Simulation summary

DFT-r2SCAN gives a single silicon impurity atom in V4GaC3 in P63/mmc, no. 194 a ΔH_sol(Si on C site) of 3.63 eV, a solution energy of Si on the C site at saturation of 4.16 eV and a Si_C defect relaxation volume ΔV_rel of 10.3 Å³.
DFT-r2SCAN gives a single silicon impurity atom in Zr2TaC3 in I4/mmm, no. 139 a ΔH_sol(Si on C site) of 1.70 eV, a solution energy of Si on the C site at saturation of 2.63 eV and a Si_C defect relaxation volume ΔV_rel of 11.3 Å³.
DFT (LDA) predicts that a single silicon impurity atom in TiVC2 in R-3m, no. 166 has a ΔH_sol(Si on C site) of 3.13 eV, a solution energy of Si on the C site at saturation of 3.70 eV and a Si_C defect relaxation volume ΔV_rel of 10.0 Å³.
DFT-r2SCAN predicts that a dilute Si solute in Zr4AlC2 in Cmcm has a ΔH_sol(Si on C site) of -0.35 eV, a solution energy of Si on the C site at saturation of 1.68 eV and a Si_C defect relaxation volume ΔV_rel of 14.3 Å³.